DFT results

Sc2Ge2Te5 (space group P-3m1), +1% biaxial strain in the (11-20) plane | DFT-HSE06 | calculated band gap E$_g$ 1.12 eV
orthorhombic HfZrMo$_2$N$_4$ (space group Pmm2, No. 25), +2% (001) biaxial strain, out-of-plane dimension fixed | DFT-r2SCAN | calculated band gap E$_g$ 0.00 eV
Al3As2P (space group Cmc21) | MACE-MPA-0 (machine-learned potential) | V/N 22.6 A^3/atom
rhombohedral Y$_2$CdP$_2$Br$_2$ (space group R3m, No. 160) | DFT-r2SCAN | average electron effective mass 0.26 m₀